{"compound": "spinel HgAl2Se4", "system": "absolute temperature 300 K", "method": "r2SCAN", "frequency at 50% cumulative lattice thermal conductivity for 100 nm grains [cm⁻¹]": 59, "frequency at 90% cumulative lattice thermal conductivity for 100 nm grains [cm⁻¹]": 148}
{"compound": "CuZnRhF6", "space_group": "P42nm, #102", "method": "r2SCAN", "square root of the c-axis mean-square displacement (MSD) of Cu at 298 K [Å]": 0.089, "root-mean-square displacement of copper perpendicular to the c axis at 298 K [Å]": 0.112, "square root of the c-axis mean-square displacement (MSD) of Zn at 298 K [Å]": 0.084, "root-mean-square displacement of zinc perpendicular to the c axis at 298 K [Å]": 0.097, "square root of the c-axis mean-square displacement (MSD) of Rh at 298 K [Å]": 0.074, "root-mean-square displacement of rhodium perpendicular to the c axis at 298 K [Å]": 0.081}